Computed values

When La4Zn4Al3In (Pm) is calculated with PBEsol, the longitudinal wave speed c_L in a polycrystal is 4.239 km/s, the speed of sound (shear waves, polycrystal) is 2.516 km/s and the elastic Debye temperature θ_D is 292.7 K.